According to ωB97X-D3(BJ), gaseous AlH3(NCMe)⁺ (doublet, cation of: (acetonitrile)trihydridoaluminium) has a highest Hirshfeld spin population of any monatomic H ligand on the central Al atom of 0.32 and a Hirshfeld spin population on the acetonitrile ligand of 0.02. According to ωB97X-D3(BJ), gaseous AlH3(NHMe2)⁺ (doublet, cation of: (dimethylamine)trihydridoaluminium) has a highest Hirshfeld spin population of any monatomic H ligand on the central Al atom of 0.33 and a Hirshfeld spin population on the dimethylamine ligand of 0.03. At the ωB97X-D3(BJ) level, gaseous AlH3(PH3)⁺ (doublet, cation of: trihydrido(phosphine)aluminium) shows a highest Hirshfeld spin population of any monatomic H ligand on the central Al atom of 0.29 and a Hirshfeld spin population of the coordinated phosphine of 0.04. At the ωB97X-D3(BJ) level, gaseous AlH2(OH)⁺ (doublet, cation of: dihydrido(hydroxo)aluminium) shows a highest Hirshfeld spin population of any monatomic H ligand on the central Al atom of 0.69 and a spin population (Hirshfeld) of the hydroxido ligand of 0.06.